DFT results

We ran optB88-vdW//rev-vdW-DF2 on the surface reaction CH3CH2OH(ads) + F(ads) → CH3CH2O(ads) + HF(ads) on Mo(110) bearing 10.7 preadsorbed F per nm² (1.12 nm² cell) (remark: the same calculation in rev-vdW-DF2 missed its lab check on clean surfaces' barriers; the layer has a lower arrangement that the search missed) and found that its ΔEa,app (covered − clean), with gas-phase reference states is 0.28 eV. When H2 adsorbed on a full inhibitor layer of octylphosphonic acid (bound by OctPO3H2 + OH* → PC8H18O3* + H2O; 0.7 per nm²) on SiOCH, modeled as methylated amorphous SiO2 with 2.8 Si-CH3 and 1.4 OH per nm² (1.45 nm² cell) is calculated with r²SCAN+rVV10 (remark: this method missed its lab check on layers' densities and losses; one patch of a glass that a learned potential made; the slab may have a lower form), the molecular E_ads, negative for exothermic adsorption is -0.10 eV. When a pair made of a H interstitial and a vacant As site in CuAu-I ordered In0.5Ga0.5As (P-4m2) (an ordered alloy, in its lowest form at each charge) is calculated with r²SCAN (remark: not checked against measurements), the relaxation volume in charge state +2 with the Fermi level at the valence band maximum is 8.5 Å³, the relaxation volume in charge state +2 with the Fermi level at the conduction band minimum is 39.3 Å³, the biaxial strain coefficient of the formation energy ((001) plane, tensile strain positive) in charge state +2, Fermi energy at the valence-band maximum is -79 meV/%, the minimum strain derivative of the defect formation energy over orientations, uniaxial tension along [100] of the tetragonal cell, charge state +2, Fermi level at the VBM is -103 meV/% and the formation energy change per unit tensile strain under uniaxial stress along [100] (tetragonal axes), highest value over orientations, q = +2, EF at the valence band maximum is 25 meV/%. We ran harmonic transition-state theory on r²SCAN+rVV10//rev-vdW-DF2 on the reaction SiBrI2* → SiI2* + Br* on Si-terminated NbSi2(10-12) (remark: the same calculation in rev-vdW-DF2 missed its lab check on barriers; the surface itself rearranges) and found that its base-10 logarithm of the per-site reverse rate constant in s⁻¹ at 300 °C and unit coverages is 3.2. We ran LAK with a full core hole on r²SCAN geometries on an O atom (neighbours Ga at 1.92 Å (which has 6 O), In at 2.10 Å (6 O), In at 2.12 Å (6 O)) in amorphous InGaZnO4 (defect-free, quenched sample 6, 1 eV broadening, energy scale calibrated to ZnO's measured peak) (remark: such values missed their lab check; a learned potential made the glass) and found that its leading-edge position of the O K-edge XAS at σ_abs = 0.25 Mb is 531.73 eV, its E_centroid (O K-edge XAS, 528–548 eV) is 538.42 eV, its E_peak (O K-edge XAS, peak 1 of 2) is 533.6 eV and its O K-edge absorption peak energy (2nd of 2 peaks) is 538.5 eV. When a surface Si atom (bonded to 3 Si, and to F of the adsorbate; 0.3 Å below the adsorbate-free surface's top heavy atom) beside reacted HF (split into F (on Si) and H (on Si)) on bare Si(100), with buckled dimers (p(2×2)) (coverage 0.85 per nm²) is calculated with r²SCAN on r²SCAN+rVV10 geometries (remark: other products may be lower), the Bader charge on Si in the ground state is 0.90 e and the atoms-in-molecules (AIM) charge on Si with the core vacancy present and its charge counted is -0.24 e. When wurtzite Al0.67Sc0.33N with La on 2.08% of the cation sites (stress-free, one quasi-random Al31Sc16LaN48 cell, uniform polarization reversal through the layered hexagonal structure) is calculated with GGA-PBEsol (remark: not checked against measurements), the energy barrier for polarization reversal is 76.4 meV per formula unit, the ΔE(reversed − initial), same dopant site occupancy is 10.9 meV per formula unit and the Psp (half the switching charge along c) is 107.5 μC/cm2. We ran RPBE ΔSCF on r²SCAN+rVV10 geometries on a surface Ni atom (bonded to 3 Si, and to N of the adsorbate; level with the adsorbate-free surface's top heavy atom) beside reacted NO (split into N (on Ni and Si) and O (on Si)) on bare NiSi(010), in the setting Pnma, whose b is the shortest axis (coverage 0.89 per nm²) (remark: its lab check passed, but had no case like this; the thin slab distorts; the surface is metastable, as it has a lower form; its calibration, in a metal, may not carry over; other products may be lower) and found that its Ni 2p3/2 XPS peak position on a Fermi-referenced binding-energy scale calibrated with one measured line is 852.61 eV. We ran r²SCAN on an O atom (bonded to 3 In and 1 Zn; 3.20 Å from the defect) at an O vacancy (charge +2; the missing O was bonded to 3 In; nearest metals In at 1.9 Å, In at 2.2 Å, In at 2.6 Å, In at 3.5 Å and In at 3.7 Å) in a-InGaZnO (In:Ga:Zn = 10:1:1) (remark: not checked against measurements; a learned potential made the glass; the structure isn't a minimum in HSE06; includes a lasting rearrangement of the glass; without the cell's charged background, about 0.2 eV higher per unit of positive charge; with the core hole its sign may differ) and found that its ΔEB(O 1s, initial state) with respect to the pristine-film O average is 0.31 eV and its O 1s BE shift (initial state only, same atom, defective minus pristine) is 0.11 eV. When the band of the O-H stretch of OH bonded to Hf (one mode per cell) at the reacting site before the step O-H* + HfCl4 → O-HfCl3* + HCl on HfO2(-111) (monoclinic, hydroxylated, terminal OH 2.3/nm², bridging OH 2.3/nm²) (1.3 nm² cell) is calculated with GGA-PBEsol, the average interatomic distance in the bonds that stretch is 0.972 angstrom. We ran HSE06-D3(BJ)//r²SCAN+rVV10 on the reaction Si2H6(g) → SiH3* + SiH3* (dissociative adsorption) at two bonded surface atoms (bare Ge and bare Ge) on otherwise H-terminated Ge(110) (1.36 nm² cell) (remark: not checked against measurements) and found that its adsorption energy before reaction (negative if bound) is -0.58 eV and its E(product) − E(separated reactants) is -2.22 eV. When the W-doped (10-11)[1-210] symmetric tilt grain boundary in hcp Ru (substituting for Ru, 2.53 solute atoms per nm²) is calculated with r²SCAN + Landauer transport (remark: this method missed its lab check on pure metals' clean boundaries; may not be converged), the solute-induced increase in specific grain boundary resistance is 0.076 fΩ m², the area-normalized resistance is 0.360 fΩ m², the ⟨R⟩, average electron reflection probability is 36.9 % and the Landauer conductance divided by cross-sectional area is 1.025 ×10¹⁵ S/m². We ran PBE0-D3(BJ) on r²SCAN+rVV10 geometries on the reaction Ta-N + H2O → Ta-OH + H-N of one molecule with one Ta-N bond in amorphous Ta3N5 (at one 1.93 Å bond picked for a low transition state and for a low product, with the attacked Ta bonded to 6 N, and the leaving N to 2 Ta at an angle of 145° to the bond) (remark: not checked against measurements; a learned potential made the glass; other bonds change too; the search is unsure in glasses with a metal) and found that its energy of the molecular precursor state relative to the gas-phase molecule plus the empty glass is -0.50 eV. When the Ta(CH3)3Cl2* + Al(CH3)2* → Ta(CH3)3Cl* + Al(CH3)2Cl* step on the (110) surface of Al3Ta with Al termination is calculated with optB88-vdW//rev-vdW-DF2 (remark: the same calculation in rev-vdW-DF2 missed its lab check; an adsorbed state has a lower form, perhaps behind a barrier; only an estimate, as no saddle converged), the reaction barrier referenced to the separately adsorbed reactants is 0.40 eV. When S-site H in free-standing GaS single layer is calculated with r²SCAN+rVV10 (remark: a lower bound, as the guest's own compounds aren't counted; not checked against measurements), the E^f(q = 0) at the Ga-rich limit, H chemical potential set by gaseous H2 is 1.93 eV and the E^f(q = 0) at the S-rich limit, H chemical potential set by gaseous H2 is 3.40 eV. When tetragonal CaNi2Ge2 (I4/mmm) (r2SCAN structure) is calculated with r²SCAN+SOC, the average Fermi velocity is 5.66 ×10⁵ m/s. When S replacing Al at the coincidence interface between NiAl(110) and Ru(0001) (substituting on the most compressed Al site, one solute atom per 0.93 nm², matched at 8:15 surface cells, rotated by 30°, Ru strained by -0.2% and -2.2%) is calculated with r²SCAN (remark: not checked against measurements; an idealized interface, with no sites tried inside the Ru), the segregation energy relative to a substitutional site in bulk NiAl (negative = favorable segregation) is -0.44 eV. When an O atom (bonded to 3 In and 1 Zn; 3.22 Å from the defect) at interstitial H (charge +1; as a hydroxyl; nearest metals Zn at 2.5 Å, Zn at 2.6 Å, Ga at 2.7 Å, In at 2.7 Å and In at 2.9 Å) in a-InGaZnO (In:Ga:Zn = 2:2:1) is calculated with HSE06 on r²SCAN geometries (remark: such values missed their lab check; a learned potential made the glass), the ¹⁷O C_Q is 2.84 MHz. We ran r²SCAN on an O atom (bonded to 1 In and 2 Zn; 3.58 Å from the defect) at interstitial H (charge +1; as a hydroxyl; nearest metals Zn at 2.5 Å, In at 2.5 Å, Ga at 2.6 Å, Zn at 2.7 Å and Zn at 3.0 Å) in a-InGaZnO (In:Ga:Zn = 5:1:6) (remark: such values missed their lab check; a learned potential made the glass; includes a lasting rearrangement of the glass) and found that its ¹⁷O C_Q is -5.13 MHz and its electric-field-gradient (EFG) asymmetry η is 0.81. We ran PBE0-D3(BJ) on the gas-phase reaction ReMe(CO)5 → ReMe(CO)4 + CO and found that its d(Re-C) to the leaving ligand in the reactant is 1.990 angstrom, its Σ(Wiberg-Mayer bond orders) to the leaving ligand is 0.81, its relaxed force constant of the bond that breaks is 266 N/m, its atoms-in-molecules (AIM) charge on the leaving ligand in the reactant is -0.18 e and its non-ZPE-corrected dissociation energy to fragments in their unrelaxed geometries is 228 kJ mol⁻¹. We ran r²SCAN on an O atom (bonded to 1 Ga and 2 Zn; 3.82 Å from the defect) at interstitial H (charge +1; as a hydroxyl; nearest metals Zn at 2.2 Å, Ga at 2.5 Å, Ga at 2.8 Å, Zn at 2.8 Å and In at 3.0 Å) in amorphous In-Ga-Zn oxide (In:Ga:Zn = 3:1:2) (remark: such values missed their lab check; a learned potential made the glass) and found that its ¹⁷O C_Q is 2.06 MHz and its electric-field-gradient (EFG) asymmetry η is 0.88. When the reaction Si-Si + H2 → Si-H + H-Si of one molecule with one Si-Si bond in hydrogenated amorphous silicon carbide (SiC:H) with 42% H (modelled as Si40C44H60) (at one 2.4 Å bond picked for a low transition state, with the attacked Si bonded to 3 C and 1 Si, and the leaving Si to 3 C and 1 Si at angles of 96°, 101° and 118° to the bond) is calculated with r²SCAN+rVV10 (remark: the glass is a bond-switching model), the calculated band gap at Γ of the host cell before the molecule is added is 2.92 eV, the calculated supercell band gap at Γ with the unreacted molecule nearby is 2.92 eV and the calculated zone-centre energy gap of the cell at the product geometry is 2.98 eV. We ran HSE06-D3(BJ)//r²SCAN+rVV10 on (1-ethyl-1,4-cyclohexadiene)(ethylbenzene)ruthenium adsorbed on hydroxylated monoclinic ZrO2(-111), with 4.5 bridging OH per nm² (1.33 nm² cell) (remark: not checked against measurements) and found that its molecular E_ads, negative for exothermic adsorption is -1.35 eV. We ran r²SCAN+rVV10 on r²SCAN geometries on (111) cleavage with Ta replacing Al atoms at the fracture plane in cubic Al (Fm-3m) (3.63 Ta per nm² or 1 per 4 primitive cells of the plane, neutral cell, cut between atomic planes 2.30 Å apart) (remark: not checked against measurements) and found that its relaxed work of separation W_sep (both surfaces combined) is 2.46 J m⁻². When monoclinic (P21/c) ZrO2 with Sn on 3.12% of the cation sites (stress-free, one quasi-random Zr31SnO64 cell) is calculated with DFT-LDA, the mean static k value at fixed strain is 19.4, the minimum principal static dielectric constant (clamped, constant strain) is 15.9, the second-largest principal static permittivity at constant strain is 20.2 and the ε_max^S (static, largest principal value) is 22.1. We ran r²SCAN on an In atom (bonded to 5 O; 3.95 Å from the defect) at interstitial H (charge -1; as a hydroxyl; nearest metals Zn at 2.4 Å, Zn at 2.4 Å, Zn at 2.6 Å, In at 2.9 Å and In at 3.0 Å) in a-InGaZnO (In:Ga:Zn = 2:1:2) (remark: such values missed their lab check, which had only other elements; a learned potential made the glass; it may ionize in a larger cell; metals trap two of the electrons, and in HSE06 such forms are almost never as stable as charge +1; includes a lasting rearrangement of the glass) and found that its indium-115 quadrupolar coupling C_Q is -275 MHz and its electric-field-gradient (EFG) asymmetry η is 0.66. When the elementary step CH3CHCHC* → CH2CHCHC* + H* at the Al/Rh-terminated (110) surface of RhAl is calculated with r²SCAN+rVV10//rev-vdW-DF2 (remark: the same calculation in rev-vdW-DF2 missed its lab check; the barrier may be far too high, as the path may not begin at the reactant's lowest pose), the intrinsic activation energy of the surface step, from the adsorbed reactant is 0.91 eV. We ran optB88-vdW//rev-vdW-DF2 on SiBr2Cl2(ads) on TiSi2(021) (C49 structure, Si termination, a < c < b) (remark: the same calculation in rev-vdW-DF2 missed its lab check on binding energies) and found that its Gibbs adsorption energy within the harmonic approximation at 200 °C and 10 Pa is 0.78 eV, its Gibbs adsorption energy within the harmonic approximation at 300 °C and 10 Pa is 1.03 eV and its Gibbs adsorption energy within the harmonic approximation at 400 °C and 10 Pa is 1.29 eV. When Sr-doped monoclinic ZrO2 (P21/c) with Sr on 3.12% of cation sites and charge-compensating vacancies on 1.56% of O sites (stress-free, one quasi-random Zr31SrO63 cell) is calculated with DFT-LDA (remark: not checked against measurements), the short lattice constant of the pseudocubic cell is 5.096 angstrom, the intermediate pseudo-cubic cell parameter is 5.194 angstrom and the max(apc, bpc, cpc) is 5.253 angstrom. We ran r²SCAN-D4//ωB97X-D3(BJ) on ion-pair dissociation of gaseous W(NH2) into W⁺ and NH2⁻ by electron impact (remark: not checked against measurements; a ground state's spin is unsure) and found that its thermochemical threshold Eth(0 K) is 10.70 eV. We ran LC-ωPBE-D3(BJ)/SMD//B3LYP-D4 with no outer waters on the aqueous conversion of [Ru(HPO4)(H2O)5]⁺ (octahedral, doublet, ligand bound by 1 phosphoryl O, protonated at phosphoryl O) to [Ru(H2PO4)(OH)(H2O)4]⁺ (octahedral, doublet, ligand bound by 1 phosphoryl O, protonated at phosphoryl O ×2) (balanced by liquid water; ligand, in any protonation state: phosphate) (remark: not checked against measurements) and found that its standard Gibbs free energy change at 25 °C is -7.4 kJ mol⁻¹. When a periodic (110) heterostructure of alternating SrTiO3 and LaScO3 perovskite layers (1 and 1 cation planes in turn, stress-free, space group P21, pseudocubic axes a ≤ b, single domain at 0 K and fixed strain) is calculated with DFT-LDA (remark: the same calculation in r2SCAN+rVV10 missed its lab check; the cell is polar, so this may be a frozen ferroelectric's response; omits the quantum motion that keeps real SrTiO3 non-polar), the out-of-plane εr between E = ±1 MV/cm is 52.2, the dielectric polarisation induced along the layer normal by a 1 MV cm⁻¹ field is 4.53 μC/cm2 and the energy storage density at 1 MV/cm perpendicular to the layers is 2.26 J/cm³.